Computed values

## bixbyite Y₂O₃, Zr at the Y position adjacent to an O self-interstitial (Zr_Y–Oᵢ), charge 0, spin 1/2, on the Y site with 6 O at a mean 2.28 Å, about C1 symmetry, nucleus: Y with 7 O at 2.24 to 2.48 Å, 2.3 Å from the atom with the most spin
HSE06 results
remark: this charge is never the stable one
atomic spin population (Voronoi partitioning): -0.006 electrons
s-orbital spin population in the atom's PAW sphere: -0.002 electrons
integrated p spin density inside the atomic PAW sphere: -0.003 electrons
N_d↑ − N_d↓ in the atom's PAW sphere: -0.006 electrons
f component of the site's PAW-sphere spin magnetisation: 0.001 electrons

## zinc-blende InP (space group F-43m), Mn on In's site, charge -1, spin 5/2, about Td symmetry, nucleus: In with 4 P at 2.55 to 2.56 Å, 7.22 Å from the atom with the most spin, mean of 12 alike
PBEsol on HSE06 geometries results
atomic spin population (Voronoi partitioning): 0.000 electrons

## HfZrO₄ (space group Pc), Al at the Zr position adjacent to W at the Hf position (Al_Zr–W_Hf), polar orthorhombic phase, Hf and Zr in alternate (001) planes, charge -2, spin 3/2, about C1 symmetry, nucleus: Zr with 7 O at 2.02 to 2.41 Å, 3.06 Å from the atom with the most spin
HSE06 results
atomic spin population (Voronoi partitioning): 0.071 electrons
s-orbital spin population in the atom's PAW sphere: 0.004 electrons
integrated p spin density inside the atomic PAW sphere: 0.001 electrons
N_d↑ − N_d↓ in the atom's PAW sphere: 0.044 electrons
f component of the site's PAW-sphere spin magnetisation: 0.001 electrons

## β-Si₃N₄, Si on the N site adjacent to Ti at the Si position (Si_N–Ti_Si), charge 0, spin 1/2, on the N site with 3 Si at a mean 1.73 Å, about Cs symmetry, nucleus: Si with 3 N at 1.78 to 1.79 Å, 2.5 Å from the atom with the most spin
r2SCAN on HSE06 geometries results
atomic spin population (Voronoi partitioning): -0.026 electrons

## monoclinic ZrO₂ (space group P2₁/c), C at the O position adjacent to C at the O position (C_O–C_O), charge -1, spin 1/2, on the O site with 4 Zr at a mean 2.21 Å and the O site with 3 Zr at a mean 2.09 Å, about C1 symmetry, nucleus: Zr with 5 O at 2.04 to 2.51 Å and 2 C at 2.14 to 2.18 Å, 2.18 Å from the atom with the most spin
HSE06 results
remark: this charge is never the stable one
atomic spin population (Voronoi partitioning): 0.018 electrons
N_d↑ − N_d↓ in the atom's PAW sphere: 0.009 electrons
f component of the site's PAW-sphere spin magnetisation: 0.001 electrons

## 4H-SiC, Al at the Si position adjacent to Sc at the Si position (Al_Si–Sc_Si), 4H polytype, charge -1, spin 1/2, on the hexagonal site of Si and the quasi-cubic site of Si, about Cs symmetry, nucleus: Sc with 4 C at 2.09 to 2.17 Å, part of the defect, 2.14 Å from the atom with the most spin
PBEsol on HSE06 geometries results
atomic spin population (Voronoi partitioning): 0.097 electrons

## sinoite (Si₂N₂O), Cr at the Si position (Cr_Si), charge +1, spin 1/2, about C1 symmetry, nucleus: Si with 1 O at 1.61 Å and 3 N at 1.71 to 1.77 Å, 3.02 Å from the atom with the most spin
DD-PBE0 on HSE06 geometries results
atomic spin population (Voronoi partitioning): 0.007 electrons

## hexagonal La₂O₃ (space group P-3m1), Hf at the La position adjacent to Hf at the La position (Hf_La–Hf_La), charge +1, spin 1/2, about C1 symmetry, nucleus: La with 7 O at 2.40 to 2.85 Å, 5.08 Å from the atom with the most spin
PBEsol on HSE06 geometries results
remark: this charge is never the stable one
atomic spin population (Voronoi partitioning): 0.056 electrons

## monoclinic HfO2 (space group P21/c), W on Hf's site next to interstitial H, charge 0, spin 1/2, about C1 symmetry, nucleus: Hf with 7 O at 2.06 to 2.25 Å, 3.5 Å from the atom with the most spin
r2SCAN on HSE06 geometries results
atomic spin population (Voronoi partitioning): 0.003 electrons

## diamond cubic Si (space group Fd-3m), Te on Si's site next to a vacancy of Si, charge 0, spin 1, about C3v symmetry, nucleus: Te with 3 Si at 2.60 Å, part of the defect, 3.53 Å from the atom with the most spin
PBEsol on HSE06 geometries results
remark: the ground state is unsure
atomic spin population (Voronoi partitioning): 0.030 electrons

## zinc-blende SiGe (space group F-43m), Cr on Si's site, an ordered alloy, charge -1, spin 3/2, about C3v symmetry, nucleus: Si with 4 Ge at 2.40 Å, 7.85 Å from the atom with the most spin, mean of 6 alike
PBEsol on HSE06 geometries results
remark: may be spin-contaminated
atomic spin population (Voronoi partitioning): -0.003 electrons

## anatase TiO2 (space group I41/amd), Ni on Ti's site, charge +2, spin 1, about C2 symmetry, nucleus: Ti with 6 O at 1.81 to 2.16 Å, 2.16 Å from the atom with the most spin, mean of 2 alike
PBEsol on HSE06 geometries results
remark: a lower, rearranged state exists
atomic spin population (Voronoi partitioning): -0.013 electrons